DFT results

With r²SCAN+rVV10, we obtain for a neutral S atom on N's site in clean GaN(0001)-2×2 with Ga adatoms (1.05 nm² cell) (remark: the polar slab has an unscreened field) an average bond distance ⟨r⟩ to the surrounding host atoms for S in the second atomic plane of 2.33 Å, a mean S–host nearest-neighbor distance in the fourth atomic layer of 2.28 Å and a mean S-host bond distance (S in the 6th atomic layer) of 2.25 Å.